1. zincblende carborundum, substitutional W impurity at the Si site (W_Si), +2 charge state, 1 × 10²⁰ defects per cm³, excluding phonon scattering by free carriers: PBEsol (partly with r²SCAN force constants) + T-matrix and Boltzmann transport (remark: the same calculation in r2SCAN missed its lab check on dopants that give free carriers; the defect's scattering is probably a little low; from a small supercell, whose images affect the defect strongly) ⟨τph-def⁻¹⟩ at 2 THz (IFC perturbation only) 0.19 ns⁻¹, ⟨τph-def⁻¹⟩ at 3 THz (IFC perturbation only) 0.99 ns⁻¹, ⟨τph-def⁻¹⟩ at 4 THz (IFC perturbation only) 3.2 ns⁻¹, ⟨τph-def⁻¹⟩ at 6 THz (IFC perturbation only) 16 ns⁻¹, ⟨τph-def⁻¹⟩ at 8 THz (IFC perturbation only) 50 ns⁻¹, ⟨τph-def⁻¹⟩ at 12 THz (IFC perturbation only) 50 ns⁻¹